First-principles data

Calculations on the TaCl2 adsorbate on an ε-TaN(10-11) slab with N termination with optB88-vdW//rev-vdW-DF2 (remark: the same calculation in rev-vdW-DF2 missed its lab check) yield a reaction energy of formation from solid tantalum, gaseous HCl and gaseous H2 of -3.78 eV.
With RPBE//rev-vdW-DF2, we obtain for the MoO(C6H6)/Mo(111) adsorption system (remark: the same calculation in rev-vdW-DF2 missed its lab check) a formation energy referenced to solid Mo and gas-phase CH4, H2O and H2 of 5.23 eV.
With r2SCAN+rVV10//rev-vdW-DF2, we obtain for Ru(CO)2 adsorbed on Ru(0001) with an O precoverage of 9.8 nm⁻² (cell cross-section 1.02 nm^2) (remark: the same calculation in rev-vdW-DF2 missed its lab check on clean surfaces) a formation energy referenced to solid Ru and gas-phase CH4, H2O and H2 of 4.09 eV and an adsorption energy penalty vs. the clean surface (positive = weaker binding) of 1.06 eV.
Calculations on SiClI2 on Si-terminated CoSi2(111) with rev-vdW-DF2 (remark: this method missed its lab check) yield a reaction energy of formation from gaseous HCl, SiH4, HI and H2 of -3.47 eV.
Calculations on chain-C6 adsorbed on Ru/Si-terminated CsCl-type RuSi(110) (chain-C6: a chain of bare carbon atoms) with RPBE//rev-vdW-DF2 (remark: the same calculation in rev-vdW-DF2 missed its lab check) yield a ΔE_form (ref. CH4(g) and H2(g)) of 13.62 eV.
With RPBE//rev-vdW-DF2, we obtain for cyclo[C(C)CHCHCHCH] adsorbed on Ir(111) (remark: the same calculation in rev-vdW-DF2 missed its lab check) a ΔE_form (ref. CH4(g) and H2(g)) of 7.98 eV.
Calculations on oxygen interstitial (O_i) in a-In-Ga-Zn-O with In:Ga:Zn = 2:1:2 (at a site where it rests at charge 0 as a peroxide ion, with O bonded to Ga at 1.98 Å, In at 2.24 Å, and O bonded to Zn at 1.95 Å, Zn at 1.99 Å, Fermi level at the conduction band minimum, against ½O2) with HSE06 (remark: a learned potential made the glass; not checked against measurements, and a related check on crystals missed; one site in one model) yield an E_f (q = 0) of 0.84 eV and an E_f (q = -2) of -0.84 eV.
Calculations on CH adsorbed on Al-terminated γ-TiAl(110) with RPBE//rev-vdW-DF2 (remark: the same calculation in rev-vdW-DF2 missed its lab check) yield a ΔE_form (ref. CH4(g) and H2(g)) of 1.13 eV.
Calculations on N on O's site in amorphous In-Ga-Zn oxide (In:Ga:Zn = 5:1:3) (at an O site originally bonded to Zn at 1.91 Å, Zn at 1.98 Å, In at 2.16 Å, In at 2.23 Å, Fermi level at the conduction band minimum, against ½N2 and ½O2) with r²SCAN (remark: a learned potential made the glass; not checked against measurements, and a related check on crystals missed; one site in one model) yield an E_f (q = +1) of 5.27 eV and an E_f (q = -1) of 3.98 eV.
Calculations on surface-bound PF2 on (001)-oriented, Mo/N-terminated beta-phase Mo2N with RPBE//rev-vdW-DF2 (remark: the same calculation in rev-vdW-DF2 missed its lab check; some starts fell apart, so it may be short-lived) yield a formation energy E_f with respect to gaseous HF, PH3 and H2 of -1.54 eV.
Calculations on CHCHCHC adsorbed on Rh(111) precovered with 6.0 O per nm² (1.01 nm² cell) with RPBE//rev-vdW-DF2 (remark: the same calculation in rev-vdW-DF2 missed its lab check on clean surfaces) yield a ΔE_form (ref. CH4(g) and H2(g)) of 6.08 eV and an adsorption energy penalty vs. the clean surface (positive = weaker binding) of 0.82 eV.
With HSE06, we obtain for interstitial O in amorphous InGaZnO4 (cooling rate of 270 × 10¹² K/s) (site with a peroxide configuration at q = 0, one O bonded to two Zn (1.91, 1.98 Å), the other to Ga (1.91 Å) and Zn (2.16 Å), EF at the CBM, referenced to ½O2) (remark: a learned potential made the glass; not checked against measurements, and a related check on crystals missed; a single hole may be bound too weakly; one site in one model) an E_f (q = -1) of -0.02 eV.
Calculations on substitutional N on the O site in amorphous In-Ga-O (In:Ga = 2:1) (oxygen position formerly bound to gallium (1.85 Å) and indium (2.07, 2.11 Å), electron chemical potential at the CBM, atomic references ½N2 and ½O2) with HSE06 (relaxed in HSE06) (remark: a learned potential made the glass; not checked against measurements, and a related check on crystals missed; one site in one model; may include the glass's own relaxation) yield an E_f (q = +1) of 5.96 eV, an E_f (q = 0) of 4.73 eV and an E_f (q = -1) of 4.14 eV.
Calculations on CHNH2 adsorbed on the Si-terminated (112) surface of tetragonal MoSi2 with RPBE//rev-vdW-DF2 (remark: the same calculation in rev-vdW-DF2 missed its lab check; the surface itself rearranges) yield a formation energy E_f with respect to gaseous CH4, NH3 and H2 of 1.89 eV.
With HSE06, we obtain for interstitial O near the interface of amorphous HfO2 on amorphous InGaZn4O7 (2.8 Å into the amorphous InGaZn4O7 from interface 1, bonded to 1 In + 1 O + 1 Zn at charge +1, bonded to 1 Ga + 3 Zn at charge -2, Fermi level at the VBM of amorphous InGaZn4O7, against O2 molecules) (remark: one site in one model; not checked against measurements) an E_f (q = +1) of 0.10 eV and an E_f (q = 0) of 0.92 eV.
Calculations on a water molecule taken up intact or as two OH groups by an amorphous oxide of indium, gallium and zinc in the atomic ratio 3:1:1 (at a site beside a void where it rests at charge 0 as two hydroxyls, with O bonded to In at 2.15 Å, In at 2.19 Å, In at 2.23 Å, and O bonded to Ga at 2.14 Å, In at 2.25 Å, In at 2.32 Å, Fermi level at the conduction band minimum, against water vapour) with r²SCAN (remark: a learned potential made the glass; not checked against measurements, and a related check on crystals missed; without dispersion; one site in one model) yield an E_f (q = 0) of -1.34 eV.
With HSE06, we obtain for interstitial F in amorphous In-Zn oxide (In:Zn = 1:1) (at a site where it rests at charge -1 as a fluoride ion, with F bonded to Zn at 2.06 Å, In at 2.40 Å, In at 2.46 Å, Fermi level at the conduction band minimum, against ½F2) (remark: a learned potential made the glass; not checked against measurements; one site in one model) an E_f (q = -1) of -2.78 eV.
With r2SCAN+rVV10//rev-vdW-DF2, we obtain for SiClI2 adsorbed on C54-TiSi2(111) with Si termination (remark: the same calculation in rev-vdW-DF2 missed its lab check) a reaction energy of formation from gaseous HCl, SiH4, HI and H2 of -3.34 eV.
Calculations on AlCl2 adsorbed on Ni(111) with r2SCAN+rVV10//rev-vdW-DF2 (remark: the same calculation in rev-vdW-DF2 missed its lab check; some starts fell apart, so it may be short-lived) yield a reaction energy of formation from solid aluminum, gaseous HCl and gaseous H2 of -3.91 eV.
Calculations on H interstitial defect in the vicinity of the monoclinic HfO2(001)/a-SiO2 interface (0.6 Å into the monoclinic HfO2 from interface 2, bonded to 1 O at charge +2, bonded to 1 Hf + 1 Si at charge -1, Fermi level at the VBM of monoclinic HfO2, against H2 molecules) with HSE06 (remark: one site in one model; not checked against measurements) yield an E_f (q = +2) of -2.63 eV.
Calculations on CHCHCO adsorbed on Co(0001) with r2SCAN+rVV10//rev-vdW-DF2 (remark: the same calculation in rev-vdW-DF2 missed its lab check) yield a formation energy E_f with respect to gaseous CH4, H2O and H2 of 4.15 eV.
With rev-vdW-DF2, we obtain for adsorbed Ni(CO)3 on NiAl(110) (mixed Al/Ni termination, Al(CH3) precoverage 5.3 nm⁻²) (cell cross-section 0.94 nm^2) (remark: this method missed its lab check on clean surfaces) a formation energy referenced to solid Ni and gas-phase CH4, H2O and H2 of 4.73 eV and an adsorption energy penalty vs. the clean surface (positive = weaker binding) of 0.20 eV.
With HSE06 (relaxed in HSE06), we obtain for F on O's site in amorphous In-Ga-Zn oxide (In:Ga:Zn = 1:3:6) (at an O site originally bonded to Ga at 1.82 Å, Ga at 1.90 Å, Zn at 2.02 Å, Fermi level at the conduction band minimum, against ½F2 and ½O2) (remark: a learned potential made the glass; not checked against measurements; one site in one model; a lower form of another sort isn't counted) an E_f (q = -1) of 0.25 eV.
With DD-PBE0, we obtain for substitutional F on the O site in amorphous In-Zn-O (In:Zn = 5:1) (relative to half a molecule each of F2 and O2, electron chemical potential at the CBM, O site originally bonded to In at 2.06, 2.13 and 2.24 Å) (remark: a learned potential made the glass; not checked against measurements; one site in one model) an E_f (q = +1) of -1.52 eV and an E_f (q = -1) of 1.19 eV.